Simulation summary

ZnIn2SnSb4 (Pmm2) | HSEsol (remark: doubtful: it includes the strain energy of another functional's geometry) | energy relative to the ordered I-42m structure 21.30 meV/atom
Ni3AgCu2Sb2 (R3m) | r2SCAN meta-GGA | formation enthalpy 0.11 eV per atom
Nb5Pb (Cmmm) | r²SCAN+SOC | computed electronic band gap 0.00 eV
Hf3Sn2 (P4/mbm) | MS-B86bl | D(E) averaged from about 0.2 eV below to about 0.2 eV above EF 0.712 states/eV per atom
C20H10N2 (P-1), at 3 GPa | r²SCAN+D3(BJ) (remark: without LO-TO splitting) | top zone-centre optical mode 3256 cm-1
FrNa2LiCu2P2 (C2/m), at 2 GPa | B3PW91 (remark: doubtful) | strong-absorption edge at α = 10 × 10⁴ cm⁻¹ 2.255 eV | reflectance at 589 nm 30.73 % | index of refraction at 589 nm 3.464 | extinction coefficient κ (λ = 589 nm) 0.270 | index of refraction at 193 nm 1.505 | extinction coefficient κ (λ = 193 nm) 1.801
La3Pt2CuIn3 (P-62m), +4.5% shear strain between [0001] and [1-100] | HSE06 hybrid DFT | computed electronic band gap 0.00 eV
GaBNSb (Cmm2) | r²SCAN+D3(BJ) | formation enthalpy 0.24 eV per atom
SnZrSe2Te2 (Cm) | r²SCAN+D3(BJ) | D(E) averaged from about 0.2 eV below to about 0.2 eV above EF 0.237 states/eV per atom
AuGaSTe (R3m) | rev-vdW-DF2 (remark: without LO-TO splitting) | top zone-centre optical mode 230 cm-1
Sc4TiSe3 (Cmmm) | DFT (PBEsol) (remark: not the ground state) | lowest optical-branch frequency at the BZ center (negative for an imaginary mode) -70.05 cm-1
orthorhombic lanthanum tantalate | r2SCAN meta-GGA (remark: doubtful) | hole eff. mass (directional harmonic avg.) 2.550 m_e